Computed values

monoclinic zirconium dioxide in P2<sub>1</sub>/c, No. 14, Si<sub>Zr</sub>–La<sub>Zr</sub> pair, charge -1, C1 symmetry, local vibrational mode: the 3rd highest of 3
functional: HSE06 at r2SCAN's lattice
remark: its lab check passed, but had no case like this; may lie within the host's longitudinal optical band
harmonic wavenumber: 833 cm-1

aqueous conversion of [Mn(C6H5O2)(H2O)4]⁺ (octahedral, sextet, ligand bound by 1 phenolic O and 1 phenolic OH, protonated at coordinated phenolic O) to [Mn(C6H5O2)(H2O)5]⁺ (octahedral, sextet, ligand bound by 1 phenolic O, protonated at phenolic O), balanced by liquid water; ligand, in any protonation state: catecholate
functional: PBE0-D3(BJ)/SMD//B3LYP-D4 with no outer waters
remark: not checked against measurements
standard Gibbs energy change at 25 °C: 18.8 kJ/mol

amorphous HfO<sub>2</sub> film with TaN(001) top and bottom electrodes and 4.8 × 10¹⁴ cm⁻² of extra oxygen, N atom (bonded to 4 Ta at 2.02 to 2.15 Å; 2.7 Å from the defect's centre; 0.4 Å into the electrode from the electrode's outer plane) at interstitial N (1.6 Å into the amorphous HfO2 from the electrode's outer plane) in a stack
functional: LAK ΔSCF on r2SCAN geometries
remark: atoms' shifts narrowly missed their lab check; one small model of the interface; the stack has a lower, rebuilt form; includes a wider rearrangement of the stack
core-level N 1s binding energy (from the Fermi level, calibrated to one measured line): 396.38 eV
core-level N 1s binding-energy shift (relative to the mean line inside the electrode without the defect): -1.59 eV

the gas-phase abstraction Al(CH3CH(CH3)O)(CH3)2 + Br → Al(CH3CH(CH3)O)(CH2)(CH3) + HBr
functional: r2SCAN-D4//ωB97X-D3(BJ)
remark: the same calculation in ωB97M-V missed its lab check on activation energies; the saddle lies below the separated products
activation enthalpy at 298 K (from separated reactants, doublet path): 9.7 kJ/mol

Ta substituting for Si at the tetragonal MoSi<sub>2</sub>(110)/Ti-terminated TiN(111) coincidence interface, areal solute density 1/0.71 nm⁻², commensurate 4:9 surface cells, θ = 0.1°, ε(TiN) = 0.9%, 0.6%
functional: r²SCAN
remark: not checked against measurements; an idealized interface, with no sites tried inside the TiN; the conductor would break within itself first
free-surface segregation energy from a substitutional site in bulk MoSi2 (negative if bound) (solute on the MoSi2 fracture surface): -2.10 eV

hexagonal La2O3 in P-3m1, C on La's site, net spin 0 μB at charge +1 and 1 μB at charge 0
functional: r²SCAN
remark: one charge is never the lowest (negative U); the host also self-traps holes; from an extrapolated curve; such barriers missed their lab check, and real ones can be far lower
Marcus capture barrier (hole capture at charge 0): 2.28 eV

C54 TiSi<sub>2</sub>(001)/TiN(111) (N-terminated) coincidence interface with Cl at a substitutional Si site, most stable site, solute coverage 1 atom/1.38 nm², coincidence of 7:19 surface cells, twist angle 4.2°, in-plane strain in TiN of -3.1% and -3.6%, axes ordered a < b < c
functional: r²SCAN
remark: an idealized interface, with no sites tried inside the TiN
shortest Cl-Ti distance from the solute: 2.48 Å
shortest Cl-Si distance from the solute: 3.04 Å
Bader charge of the Cl solute: -0.75 e
Voronoi volume of the Cl solute: 20.3 Å³

OsAl in Pm-3m, free-standing 1.48 nm thick (110) film, 7 atomic layers, 300 K, current along [001]
functional: PBEsol + non-self-consistent spin-orbit coupling on rescaled r2SCAN geometries
remark: not checked against measurements
ballistic conductance per width: 20.0 G₀/nm
ballistic conductance per cross-sectional area: 1.05 ×10¹⁵ S/m²
ratio to the bulk's ballistic conductance per area: 0.864
ratio to the bulk's conductivity (at the same constant relaxation time): 0.600

amorphous indium gallium zinc oxide with an atomic ratio of In:Ga:Zn = 2:3:1, O atom (bonded to 4 In; 3.68 Å from the defect) at interstitial H (charge -1; as a hydroxyl; nearest metals In at 2.3 Å, Ga at 2.5 Å, Ga at 2.6 Å, Ga at 2.7 Å and Zn at 3.0 Å)
functional: r²SCAN
remark: not checked against measurements; a learned potential made the glass; metals trap two of the electrons, and in HSE06 such forms are almost never as stable as charge +1; includes a lasting rearrangement of the glass; without the cell's charged background, about 0.2 eV higher per unit of positive charge; with the core hole its sign may differ
initial-state O 1s binding-energy shift (relative to its element's mean in the defect-free film): 0.40 eV
initial-state O 1s binding-energy shift (relative to the same atom without the defect): 0.04 eV

attack of HCl on Sn(CH<sub>3</sub>)<sub>2</sub>(OH)-OSn(OH)<sub>2</sub>CH<sub>3</sub> (a cluster representing a tin-oxo resist) that breaks the Sn–O bond in water, 3 extra explicit H2O, [preassociated etchant] = 1 M, via initial coordination of the entering group to the metal
functional: ωB97M-V/C-PCM//B3LYP-D4
remark: this method missed its lab check; the change with temperature is unreliable; the vibrations don't confirm a saddle; a lower path may exist; the metal has fewer neighbors than in many solids, so may react far more easily than its film; the metal may hold too few waters; ωB97M-V's barriers on metals are below measured ones; forms with a further bridge, which can be much lower, were left out
log10 of the Eyring rate per bond in s⁻¹ (80 °C, 1 mol/L of preassociated etchant): 8.3

amorphous indium gallium zinc oxide with an atomic ratio of In:Ga:Zn = 1:3:2, Ga atom (bonded to 3 O and 1 H; to 4 O without the defect; 1.85 Å from the defect) at an O vacancy holding one H (charge +1; as H on metal; the missing O was bonded to 2 Ga and 1 Zn; nearest metals Ga at 1.8 Å, Ga at 1.9 Å, Zn at 2.2 Å, Ga at 2.9 Å and Zn at 3.4 Å)
functional: HSE06 on r2SCAN geometries
remark: such values missed their lab check; a learned potential made the glass; the sign means little, as η is near 1
quadrupole coupling C_Q of ⁷¹Ga: -40.4 MHz

B1 magnesium oxide, H<sub>i</sub>–Li<sub>Mg</sub> pair, charge -1, spin 1/2, about C3v symmetry, nucleus: O with 6 Mg at 2.07 to 2.14 Å and 1 H at 2.28 Å, 2.28 Å from the atom with the most spin
functional: DD-PBE0 on HSE06 geometries
remark: this charge is never the stable one
isotropic ¹⁷O hyperfine coupling a: -28.2 MHz
axial ¹⁷O hyperfine coupling b (A∥ = a + 2b): -6.12 MHz
quadrupole coupling eQVzz/h of ¹⁷O: 0.10 MHz
net spin on the atom (in its Voronoi cell): 0.034 electrons

gaseous TiC8Cl3H17N2 in the saturated vapor over solid Ti2(iPr-amd)2Cl6, P21/c molecular crystal with 2 formula units in the primitive unit cell
functional: r2SCAN-D4//rev-vdW-DF2
remark: the same calculation in rev-vdW-DF2 missed its lab check on differences between like compounds; melting and decomposition are ignored; this method overstates metal-organics' vapor pressures, on average over tenfold
mole fraction (at the temperature where the vapor pressure is 1 Torr): 1

bare W(110), Cu atom (in C5H7CuO2; bonded to 2 O, and to 2 W of the surface) of the adsorbed product of the step Cu(acac)2 → Cu(acac)* + acac*, coverage 0.88 per nm²
functional: r2SCAN on r2SCAN+rVV10 geometries
remark: the product may have lower forms
Bader charge of Cu (ground state): 0.37 e
Bader charge of Cu (with the core hole, counting its charge): 0.81 e
adsorbate's gain of Bader electrons with the core hole (which overstates the charge transfer): 0.71

zinc-blende GaAs in F-43m, Ta on Ga's site, charge +2
functional: r²SCAN
remark: such values missed their lab check, which had only other elements; one k-point can split like atoms by about 0.3 eV
initial-state Ga 2p binding-energy shift from the perfect crystal (mean over 12 atoms 4.1 Å from the defect's centre): 0.57 eV

amorphous indium gallium zinc oxide with an atomic ratio of In:Ga:Zn = 2:1:3, O atom (of a hydroxyl; neighbours Zn at 2.06 Å (which has 4 O), In at 2.28 Å (5 O), In at 2.38 Å (5 O); H at 0.981 Å; 0.98 Å from the defect) at interstitial H (charge +1; as a hydroxyl; nearest metals Zn at 2.4 Å, In at 2.7 Å, In at 2.7 Å, Zn at 2.9 Å and Zn at 3.0 Å)
functional: r²SCAN
remark: not checked against measurements; a learned potential made the glass; without the cell's charged background, about 0.2 eV higher per unit of positive charge; with the core hole its sign may differ
initial-state O 1s binding-energy shift (relative to its element's mean in the defect-free film): 0.95 eV
initial-state O 1s binding-energy shift (relative to the same atom without the defect): 1.10 eV

amorphous indium gallium zinc oxide with an atomic ratio of In:Ga:Zn = 1:3:6, O atom (bonded to 2 Ga and 1 Zn; 3.61 Å from the defect) at interstitial H (charge +1; as a hydroxyl; nearest metals Zn at 2.5 Å, Ga at 2.7 Å, In at 2.8 Å, Zn at 3.0 Å and Zn at 3.1 Å)
functional: LAK on r2SCAN geometries
remark: such values missed their lab check; a learned potential made the glass
quadrupole coupling C_Q of ¹⁷O: 5.52 MHz

Si0.5Ge0.5(100)-(2×1), with one F on each dimer atom, etch step (*Ge)(*Si)SiF2 + F2(g) → (*Ge)SiF3 + *SiF (F2 breaking the Si-Si back bond; once the site has reacted with 1 F2), at the Si that starts bonded to F at 1.59, F at 1.59, Si at 2.34 and Ge at 2.38 Å, whose 2.34 Å bond breaks, 1.22 nm² cell
functional: r2SCAN+rVV10
remark: not checked against measurements; one random arrangement of the alloy
adsorption energy before reaction (negative if bound): -0.19 eV
reaction energy (from the separated reactants to the product): -7.66 eV
reaction energy (from the separated reactants to the product, at the best site found): -7.88 eV

an adatom of In on free-standing monolayer 1T-ZrS2
functional: r2SCAN+rVV10
remark: such values missed their lab check
transition level above valence band (+2/+1): -0.44 eV
transition level below conduction band (+2/+1): 1.97 eV
transition level relative to the vacuum level (+2/+1): -7.24 eV

C DB with three Si nearest neighbours near the interface of SiO<sub>2</sub>/4H-SiC, polar faces, 0.8 Å into the 4H-SiC from interface 2, the C face, (000-1), of 4H-SiC against SiO2, total charge +1, reaction: among the atoms of C-H + H on an anion, a step that breaks O-H and forms C-H
functional: HISS + transition-state theory with a kT/h prefactor
remark: one path at one site in one model; a more direct path may be much lower; the reactants have a lower arrangement; the same calculation in HSE06 missed its lab check
log10 of the zero-point-corrected forward rate per second (at 125 °C): -6.0
log10 of the zero-point-corrected forward rate per second (at 400 °C): 2.0

wurtzite gallium nitride in P6<sub>3</sub>mc, No. 186, Mn<sub>Ga</sub>–B<sub>Ga</sub> pair, charge -1, C1 symmetry, local vibrational mode: the 6th highest of 7, in a phonon gap
functional: r²SCAN
remark: its lab check passed, but had no case like this
harmonic wavenumber: 460 cm-1
harmonic wavenumber (¹⁰B in place of ¹¹B at the defect's B): 465 cm-1

amorphous indium gallium zinc oxide with an atomic ratio of In:Ga:Zn = 2:1:2, O atom (bonded to 1 In and 2 Ga at 1.83 to 2.15 Å), defect-free, melt-quenched sample 7
functional: r2SCAN with semicore states
remark: such values missed their lab check; a learned potential made the glass
quadrupole coupling C_Q of ¹⁷O: 4.87 MHz

magnesium aluminate spinel in Fd-3m, No. 227, K<sub>i</sub>
functional: DD-RSH-CAM
remark: this charge state isn't settled
distance from the K atom to its nearest neighbour, O (charge +1): 2.09 Å
distance from the K atom to its nearest neighbour, O (charge -1): 2.21 Å

rutile germania, Tc<sub>Ge</sub>, total magnetic moment 1 μB for q = +2 and 2 μB for q = +1
functional: r²SCAN
remark: this method missed its lab check
transition level above valence band (+2/+1): 0.05 eV
transition level below conduction band (+2/+1): 2.45 eV

amorphous In-Ga oxide (In:Ga = 1:5), Ga atom (bonded to 4 O at 1.79 to 1.88 Å), defect-free, quenched sample 6
functional: LAK on r2SCAN geometries
remark: such values missed their lab check; a learned potential made the glass
quadrupole coupling C_Q of ⁷¹Ga: -14.8 MHz

4H-silicon carbide, Si<sub>C</sub>–C<sub>Si</sub> pair, 4H polytype, charge +1, spin 1/2, on the hexagonal site of C and the quasi-cubic site of Si, about Cs symmetry, nucleus: Si with 3 C at 1.86 to 1.87 Å and 1 Si at 2.21 Å, 2.21 Å from the atom with the most spin
functional: HSE
remark: the isotropic part lacks core polarization
principal ²⁹Si hyperfine value (smallest in size): 9.46 MHz
principal ²⁹Si hyperfine value (middle in size): 9.76 MHz
principal ²⁹Si hyperfine value (largest in size): 11.1 MHz

wurtzite aluminum nitride in P6<sub>3</sub>mc, No. 186, Mg<sub>Al</sub>–Mg<sub>Al</sub> pair, charge -1, spin 1/2, about Cs symmetry, nucleus: N with 4 Al at 1.88 to 1.90 Å, 2.94 Å from the atom with the most spin, mean of 2 alike
functional: PBEsol on HSE06 geometries
isotropic ¹⁴N hyperfine coupling a: 0.77 MHz
axial ¹⁴N hyperfine coupling b (A∥ = a + 2b): 1.74 MHz
quadrupole coupling eQVzz/h of ¹⁴N: 0.19 MHz
net spin on the atom (in its Voronoi cell): 0.031 electrons

baddeleyite-type hafnia, V<sub>O</sub>–C<sub>O</sub> pair, O sites with 4 Hf ligands, mean bond length 2.20 Å, and 3 Hf ligands, mean bond length 2.08 Å, net spin moment 0 μB when the charge is +2 and 1 μB when it is +1, metastable geometry at charge +2
functional: HSE
remark: one charge is never the lowest (negative U); a lower electronic state was found; the carrier changes its orbital on the way; one vibration describes it poorly; from an extrapolated curve; such barriers missed their lab check, and real ones can be far lower
classical capture barrier from the configuration-coordinate curves (electron capture at charge +2): 0.00 eV

C diffusion along the coherent interface of Cu(111) with two sheets of h-BN, domain-matched at 1:1 surface unit cells, 0° twist, BN carrying strains of 0.7% and 0.7%
functional: r2SCAN+rVV10
remark: the same calculation in r2SCAN missed its lab check; an idealized interface
segregation energy from its most stable site in bulk Cu (negative if bound): -0.27 eV

interstitial F in the Ru(10-11) subsurface, F: 1.5 at./nm², strongest-binding site ≤ 2.15 Å deep
functional: rev-vdW-DF2
height of F above the clean surface's top atoms: -2.46 Å
distance from F to the nearest Ru: 1.93 Å
Bader charge of F: -0.69 e

wurtzite CdS (P63mc) with Al on 2.78% of the Cd sites (5.5×10²⁰ cm⁻³), periodic array of neutral dopants, at the undoped r2SCAN+rVV10 lattice, no spin-orbit coupling
functional: LAK on r2SCAN geometries
remark: the same calculation in HSE06 missed its lab check
theoretical change in the band gap on doping (between the host-like band edges): -0.017 eV

SiO<sub>2</sub>-on-Si<sub>3</sub>N<sub>4</sub> structure, N atom (bonded to 2 Si at 1.72 to 1.77 Å and 1 Sb at 2.18 Å; bonded to the added Sb; 5.1 Å into the amorphous Si3N4 from the other interface) at a Si dangling bond (backed by three N) with Sb in place of the Si (charge 0; 6.6 Å into the amorphous Si3N4 from the interface) in a stack
functional: HSE06 ΔSCF
remark: atoms' shifts narrowly missed their lab check; one small model of the interface
core-level N 1s binding-energy shift (relative to the same atom without the defect): -0.55 eV